Q: What does DFT (PBEsol) give for Ta₄RuN₅ in P6̄m2?
A: The near-Fermi-level density of states (DOS, window half-width ≈ 0.2 eV) is 0.396 states/eV per atom.